Computed values

We ran G₀W₀@r2SCAN on Cd5TeSe4 (P3m1) and found that its G0W0 Fermi surface complexity factor for electrons is 0.9, its me* (G0W0, lightest direction) is 0.12 m_0, its G0W0 electron effective mass along the heaviest direction is 0.13 m_0, its assured electron complexity factor (G0W0) is 0.9 and its assured electron DOS mass mde from one-shot GW is 0.12 m_0.

When Cd5SeS4 (R3m) is calculated with G₀W₀@r2SCAN, the G0W0 Fermi surface complexity factor for electrons is 1, the me* (G0W0, lightest direction) is 0.16 m_0, the G0W0 electron effective mass along the heaviest direction is 0.17 m_0, the assured electron complexity factor (G0W0) is 1 and the assured electron DOS mass mde from one-shot GW is 0.16 m_0.

We ran G₀W₀@r2SCAN on tetragonal BaTiO3 (P4mm) and found that its G0W0 Fermi surface complexity factor for electrons is 2.9, its me* (G0W0, lightest direction) is 0.49 m_0, its G0W0 electron effective mass along the heaviest direction is 11.47 m_0, its assured electron complexity factor (G0W0) is 2.5 and its assured electron DOS mass mde from one-shot GW is 1.30 m_0.

When Sn2TiO6 (P42/mnm) is calculated with G₀W₀@r2SCAN, the G0W0 Fermi surface complexity factor for electrons is 1.2, the me* (G0W0, lightest direction) is 0.56 m_0, the G0W0 electron effective mass along the heaviest direction is 1.86 m_0, the assured electron complexity factor (G0W0) is 1.2 and the assured electron DOS mass mde from one-shot GW is 1.20 m_0.

We ran G₀W₀@r2SCAN on SnTiO4 (Cmmm) and found that its G0W0 Fermi surface complexity factor for electrons is 0.9, its me* (G0W0, lightest direction) is 0.64 m_0, its G0W0 electron effective mass along the heaviest direction is 0.83 m_0, its assured electron complexity factor (G0W0) is 0.9 and its assured electron DOS mass mde from one-shot GW is 0.72 m_0.

When orthorhombic TaLaO4 is calculated with G₀W₀@r2SCAN, the G0W0 Fermi surface complexity factor for electrons is 4.1, the me* (G0W0, lightest direction) is 0.78 m_0, the G0W0 electron effective mass along the heaviest direction is 5.99 m_0, the assured electron complexity factor (G0W0) is 1.3 and the assured electron DOS mass mde from one-shot GW is 2.48 m_0.